Computed values

Formula	Space group	Functional	Result
MoTiMnO6	P42nm, #102	HSE06	calculated min. direct gap 1.40 eV
SrHAt	P4/nmm, #129	r²SCAN+rVV10	ΔE(VB1–VB2) 0.45 eV
C20H20N4	P-1	r²SCAN+rVV10	electron effective mass m_e* (5° off the b-axis) 4.6 mₑ; electron effective mass along a direction 16° from [001] 14 mₑ; electron effective mass m* along a direction tilted 5° from the reciprocal axis a* 26 mₑ
PuCrMgO6	P21/c, #14	r²SCAN	density of states effective mass for electrons 7.7 mₑ; effective density of states in the conduction band at room temperature 5.4e+20 cm^-3; energy separation to the next conduction band of the same spin 0.00 eV; hole effective mass m_p* 22 mₑ; m*_DOS,h 13 mₑ; N_v at room temperature 1.2e+21 cm^-3
Al8Mn4Er	I4/mmm, #139	r²SCAN	average volume of erbium atoms by Bader partitioning 16.0 Å^3; average volume of manganese atoms by Bader partitioning 18.5 Å^3; average volume of aluminum atoms by Bader partitioning 13.7 Å^3
NpLi2Rb2Se4	C2/m, #12	r²SCAN+rVV10	average Bader charge of Rb 0.80 e; average Bader charge of Li 0.87 e; average Bader charge of Np 1.91 e; average Bader charge of Se -1.31 e
CaN2H14B2	Pbcn, #60	r²SCAN+rVV10	V/N 8.2 Å³ per atom
In2Mg2S5	P-3m1, #164	r²SCAN+rVV10	magnitude of the In quadrupole coupling constant 210 MHz; maximum indium nuclear quadrupole resonance (NQR) frequency 35.1 MHz
W2Fe3Sr5O15	I4/m, #87	r²SCAN+U	μ_0M 0.34 T; spin polarisation P(E_F) -100 %
ZrAg2Cs2S4	C222, #21	r²SCAN+rVV10	hole mass along the a-axis 0.63 mₑ; m*_h,∥c 0.71 mₑ
Bi2TiZr6	P-62m, #189	r²SCAN	V/N 23.2 Å³ per atom
Hf3Se2	I4/mmm	HSE06	calculated E_gap 0.00 eV